Simulation summary

Within r2SCAN+rVV10, a Cl atom (bonded to 3 W of the surface; one of 4 alike) of reacted SnCl4 (split into Sn (on W) and 4 × Cl (on W)) on uncovered (110) face of tungsten (areal coverage of 0.88 per square nanometer) (remark: other products may be lower) is found to have a smallest r(Cl–W) to a substrate atom of 2.49 Å, a Cl-W bond length to surface (max) of 2.59 Å and a z − z(top heavy atom of the adsorbate-free surface) of 1.9 Å.